First-principles data

We ran RPBE//rev-vdW-DF2 on the reaction Mo((CH3)3CN)(N(CH3)2)* → Mo(N(CH3)2)* + (CH3)3CN* on Mo/Si-terminated tetragonal MoSi2(110) (remark: this method puts whole depositions too far uphill) and found that its energy change of the surface reaction, each species adsorbed on its own is 0.16 eV. We ran RPBE//rev-vdW-DF2 on the reaction Ru(chd)* → Ru* + chd* on Al/Ru-terminated RuAl(110) (chd: 1,3-cyclohexadiene) (remark: this method puts whole depositions too far uphill) and found that its energy change of the surface reaction, each species adsorbed on its own is 0.66 eV. We ran RPBE//rev-vdW-DF2 on the reaction CH3NCCH* → CH2NCCH* + H* on Al/Cu-terminated θ-CuAl2(101) (remark: not checked against measurements) and found that its energy change of the surface reaction, each species adsorbed on its own is 0.48 eV. When the reaction TiCp2* + H* → Ti(Cp)* + CpH* on Si/Ti-terminated C54-TiSi2(131) (axes a < b < c) is calculated with RPBE//rev-vdW-DF2 (remark: this method puts whole depositions too far uphill; an adsorbate's ring lies on the surface, and has nearly left its metal), the energy change of the surface reaction, each species adsorbed on its own is 0.41 eV. We ran rev-vdW-DF2 on the reaction SiCl3CH2CHCH2* → SiCl2CH2CHCH2* + Cl* on Ni/Si-terminated NiSi(010) (axes b < a < c) (remark: not checked against measurements) and found that its energy change of the surface reaction, each species adsorbed on its own is -1.07 eV. When the reaction SiBrI2* → SiI2* + Br* on Si-terminated HfSi(210) (axes b < c < a) is calculated with r2SCAN+rVV10//rev-vdW-DF2 (remark: not checked against measurements), the energy change of the surface reaction, each species adsorbed on its own is -0.49 eV. When the reaction Ti(CH3)2Cp2* + H* → Ti(CH3)2(Cp)* + CpH* on Si-terminated TiSi(210) (axes b < c < a) is calculated with r2SCAN+rVV10//rev-vdW-DF2 (remark: this method puts whole depositions too far uphill), the energy change of the surface reaction, each species adsorbed on its own is -0.43 eV. We ran RPBE//r2SCAN+rVV10 on the etch step F2(g) → F (on 1 S) + F (on 1 Zn) (F2 breaking its F-F bond) on zinc-blende-structure ZnS(110), clean (simulation cell with a 1.22 nm² cross-section parallel to the surface) (remark: not checked against measurements) and found that its ΔE_rxn (separated reactants → product) is -2.83 eV. When the reaction Al(N(CH3)2)3Br* → Al(N(CH3)2)3* + Br* on Al-terminated D023-ZrAl3(110) is calculated with RPBE//rev-vdW-DF2 (remark: this method puts whole depositions too far uphill), the energy change of the surface reaction, each species adsorbed on its own is -0.75 eV. When HF* + * → F* + H* on Co/Si-terminated CoSi2(110), with * a surface site is calculated with r2SCAN+rVV10//rev-vdW-DF2 (remark: not checked against measurements), the energy change of the surface reaction, each species adsorbed on its own is -1.42 eV. We ran r2SCAN+rVV10 on the reaction O-H* + AlCl3 → O-AlCl2* + HCl (first ligand exchange) on hydroxylated wz-ZnO ((10-10)) with surface densities of 3.0 terminal OH, 3.0 bridging OH and 3.0 H2O per nm² (cell cross-section 1.34 nm² parallel to the surface) (remark: not checked against measurements) and found that its E(separated products, best site found) − E(separated reactants) is -1.93 eV. We ran RPBE//r2SCAN+rVV10 on the etch step *Al + *NH2 + HCl(g) → *Al-Cl + NH3(g) (HCl turning NH2 into NH3; once the site has reacted with 1 HCl) on AlN(10-10), with one NH2 on each top Al and one H on each top N (0.93 nm² cell) (remark: not checked against measurements; other bonds change too) and found that its E(separated products) − E(separated reactants) at the best site found is -0.43 eV. When the reaction Si-O + HBr → Si-Br + H-O of one molecule with one Si-O bond in amorphous fluorinated silicon oxide (SiOF) with 7 at.% fluorine (simulation cell Si36F8O68) (at one Si–O bond (1.62 Å) chosen for its low-lying transition state, where the attacked Si has 1 F and 3 O neighbors and the leaving O has 2 Si neighbors and a bond angle of 133°) is calculated with r2SCAN on r2SCAN+rVV10 geometries (remark: the same calculation in r2SCAN+rVV10 missed its lab check on reaction energies; the glass is a bond-switching model), the ΔE_rxn (vs. free molecule + empty glass, negative = favourable) is 0.47 eV. We ran rev-vdW-DF2 on the reaction HI* + O* → OH* + I* on Sc/Si-terminated ScSi(010) (axes c < a < b) (remark: not checked against measurements) and found that its energy change of the surface reaction, each species adsorbed on its own is -2.27 eV. We ran optB88-vdW//rev-vdW-DF2 on the dissociation of adsorbed CH3CH2I into adsorbed CH2CH2I and H on I-precovered Ir(111) (4.8 I atoms per nm²) (1.03 nm² of surface per periodic cell) (remark: not checked against measurements) and found that its energy change of the surface reaction, each species adsorbed on its own is 0.08 eV. We ran RPBE//rev-vdW-DF2 on the surface reaction Hf(NH3)I4_ads → HfI4_ads + NH3_ads at the Hf/N-terminated (100) surface of HfN (remark: this method puts whole depositions too far uphill) and found that its energy change of the surface reaction, each species adsorbed on its own is -0.01 eV. We ran PBE0-D3(BJ) on r2SCAN+rVV10 geometries on the reaction Si-O + CH3OH → Si-OCH3 + H-O of one molecule with one Si-O bond in carbon-doped oxide (SiCOH) with one CH3 for every three Si (amorphous Si30C10O55H30 model) (for one reaction site picked to give a low-energy product, where O joining 2 Si at 151° is displaced from Si bonded to 3 O and 1 C, breaking a 1.63 Å bond) (remark: the same calculation in r2SCAN+rVV10 missed its lab check on reaction energies; the glass is a bond-switching model) and found that its ΔE_rxn (vs. free molecule + empty glass, negative = favourable) is -0.78 eV. We ran rev-vdW-DF2 on the reaction SiH3Cl* → SiH2Cl* + H* on Si-terminated IrSi(011) (axes b < a < c) precovered with 19.1 Ir per nm² (1.57 nm² of surface per periodic cell) (remark: not checked against measurements; it may split as it lands; an adsorbed state may be short-lived) and found that its energy change of the surface reaction, each species adsorbed on its own is -1.88 eV. We ran r2SCAN+rVV10 on the reaction Si-O + H2 → Si-H + H-O of one molecule with one Si-O bond in amorphous SiO_x (x = 1.5) in a supercell of composition Si44O66 (at one 1.65 Å bond picked for a low product, with the attacked Si bonded to 2 O and 2 Si, and the leaving O to 2 Si at an angle of 153° to the bond) (remark: this method missed its lab check on reaction energies; the glass is a bond-switching model) and found that its ΔE_rxn (vs. free molecule + empty glass, negative = favourable) is 0.60 eV. We ran RPBE//rev-vdW-DF2 on CH3OH* → CH2OH* + H*, Ru(10-15), 2.4 Me-amd nm⁻² precoverage (1.69 nm² cell, Me-amd: N,N'-dimethylacetamidinate) (remark: not checked against measurements) and found that its energy change of the surface reaction, each species adsorbed on its own is 0.08 eV. We ran PBE0-D3(BJ) on r2SCAN+rVV10 geometries on the reaction Ga-O + HBr → Ga-Br + H-O of one molecule with one Ga-O bond in Ga2O3 in the amorphous state (for one 1.96 Å Ga–O bond chosen for its low-energy transition state, attacked Ga coordinated by 5 O, leaving O by 3 Ga, Ga–O–Ga angles 95° and 106° to that bond) (remark: the same calculation in r2SCAN+rVV10 missed its lab check on reaction energies; a learned potential made the glass; other bonds change too; the search is unsure in glasses with a metal; the molecule falls apart with no barrier; includes a lasting rearrangement of the glass) and found that its ΔE_rxn (vs. free molecule + empty glass, negative = favourable) is -0.92 eV. When Rh(acac)2* → Rh(CH3C(O)CHC(CH2)O)(acac)* + H* on Rh(100) (acac: acetylacetonate) is calculated with rev-vdW-DF2 (remark: this method puts whole depositions too far uphill), the energy change of the surface reaction, each species adsorbed on its own is -0.38 eV. We ran PBE0-D3(BJ) on r2SCAN+rVV10 geometries on the reaction Si-N + HBr → Si-Br + H-N of one molecule with one Si-N bond in amorphous Si40O40N18C10H14 cell representing SiOCN with 11 at.% H (bond length 1.75 Å, site chosen for a low transition state and low product, attacked atom Si (2 O, 2 N), leaving atom N (3 Si, at 125° and 126° to the bond)) (remark: the same calculation in r2SCAN+rVV10 missed its lab check on reaction energies; the glass is a bond-switching model) and found that its ΔE_rxn (vs. free molecule + empty glass, negative = favourable) is -1.03 eV. When the etch step *GaF + HF(g) → *GaF-F + H (on 1 O), where F is shared with In (HF splitting its H-F bond; once the site has reacted with 1 HF) on bare amorphous InGaZnO4 (at a site with one Ga that starts bonded to O at 1.87, O at 1.89, O at 1.90, O at 1.94 and F at 2.20 Å, 1.16 nm² cell) is calculated with r2SCAN+rVV10 (remark: not checked against measurements; one patch of a glass that a learned potential made; the product is barely a minimum; the reference surface relaxed to a lower form), the ΔE (separated reactants → product) is -1.17 eV. We ran rev-vdW-DF2 on the transfer of an hfac ligand from adsorbed AlH(hfac) to the Cu(111) surface to leave adsorbed AlH (hfac: hexafluoroacetylacetonate) (remark: this method puts whole depositions too far uphill) and found that its energy change of the surface reaction, each species adsorbed on its own is 1.85 eV. We ran rev-vdW-DF2//r2SCAN+rVV10 on the reaction BH2* → BH* + H* (decomposition of an adsorbed fragment; the group's H moves to a surface C atom that is bonded to its site) at the two atoms of one dimer (C-BH2 and bare C) on otherwise H-covered diamond(001)-2×1 (cell cross-section 1.01 nm² parallel to the surface) (remark: not checked against measurements; other bonds change too; the surface rearranged as it relaxed) and found that its energy of reaction is 0.41 eV. When CH3C(CH3)OH* dissociation to CH3C(CH2)OH* + H* at the (111) surface of platinum is calculated with rev-vdW-DF2 (remark: not checked against measurements), the energy change of the surface reaction, each species adsorbed on its own is -0.22 eV. We ran HSE06-D3(BJ)//r2SCAN+rVV10 with a ωB97M-V cluster correction on the etch step (*Si)2(*SiH)Si• + Br2(g) → (*Si)2(*SiH)SiBr + Br(g) (the dangling bond taking Br from Br2) on Si(100)-(2×1), with one H on each dimer atom (1.18 nm² cell) (remark: not checked against measurements; its electronic state is in doubt; without the halogen atom's spin-orbit coupling) and found that its energy of reaction from infinitely separated reactants to surface-bound products prior to desorption is -2.08 eV. We ran r2SCAN+rVV10//rev-vdW-DF2 on the cleavage of PH3* into PH2* and H* on Al/Cu-terminated η2-CuAl(001) (setting with b shortest and a longest) (remark: not checked against measurements) and found that its energy change of the surface reaction, each species adsorbed on its own is -0.74 eV. We ran r2SCAN+rVV10 on the reaction Me* + H* → CH4 (ligand's removal by adsorbed hydrogen; following CH4 → Me* + H*) on bare W(110) (1.13 nm² cell) (remark: not checked against measurements) and found that its energy change of reaction, final state = separated products is 1.27 eV, its energy of reaction to the adsorbed products (desorption not included) is 1.11 eV and its desorption energy of the volatile product is 0.15 eV. When the reaction ZrCp2Cl* → ZrCpCl* + (Cp)* on Si-terminated ZrSi2(021) (axes c < a < b) is calculated with r2SCAN+rVV10//rev-vdW-DF2 (remark: this method puts whole depositions too far uphill), the energy change of the surface reaction, each species adsorbed on its own is -0.52 eV. We ran rev-vdW-DF2 on r2SCAN+rVV10 geometries on the reaction Si-O + HBr → Si-Br + H-O of one molecule with one Si-O bond in OH-containing amorphous SiO2 (OH/Si molar ratio 1/6, cell composition Si36O75H6) (scissile bond of 1.61 Å chosen to give a low-energy product, attacked Si center 4-fold coordinated by O, departing O 2-fold by Si with a bond angle of 141°) (remark: the same calculation in r2SCAN+rVV10 missed its lab check on reaction energies; the glass is a bond-switching model) and found that its ΔE_rxn (vs. free molecule + empty glass, negative = favourable) is -0.20 eV.